Simulation summary

r²SCAN predicts that Ba2Pt4AuIn3 (P-4m2) has a CIE 1976 lightness of 76, an a* of 5, a b* coordinate in CIELAB colour space of 2 and a CIELAB chroma of 6.
r2SCAN shifted to the HSE06 gap predicts that LaY3Sc4O12 (Pm, no. 6) has an absorption threshold for vertical transitions at α = 1 μm⁻¹ of 6.25 eV, a calculated blueshift of the absorption onset from the bandgap of 0.11 eV, an absorption threshold for vertical transitions at α = 10 μm⁻¹ of 6.54 eV, an absorption coefficient at 589 nm from direct transitions of 0.00 per μm and an ideal solar cell efficiency for a 0.5 μm thick absorber with direct absorption only of 0.0 %.